formula	system	method	remark	transition-state energy relative to the gas-phase reactant [eV]
H loss from cyclo[CH2CH2CH2CH2CH2]* to the surface, giving cyclo[CH2CH2CH2CH2CH]* + H*, on Ir(100)	-	RPBE//rev-vdW-DF2	-	0.83
surface step Ru(acac)3* → Ru(CH3C(O)CHC(CH2)O)(acac)2* + H* on a slab of Ru(0001) carrying 3.1 preadsorbed C2H5 per nm²	1.59 nm² cell, acac: acetylacetonate	rev-vdW-DF2	this method missed its lab check on clean surfaces' barriers; any barrier to entering the layer is left out	-2.13
the reaction Rh(acac)(cod)* → Rh(cod)* + acac* on Rh(111) precovered with 11.4 Al per nm²	1.57 nm² cell, acac: acetylacetonate, cod: 1,5-cyclooctadiene	optB88-vdW//rev-vdW-DF2	the same calculation in rev-vdW-DF2 missed its lab check on clean surfaces' barriers; the layer has a lower arrangement that the search missed; the search may have missed a lower arrangement of the layer	-4.36
CH3OH(ads) → CH3(ads) + OH(ads) on O-covered Mo(110), initial O coverage 8.0 atoms nm⁻²	1.12 nm² cell	RPBE//rev-vdW-DF2	any barrier to entering the layer is left out	0.97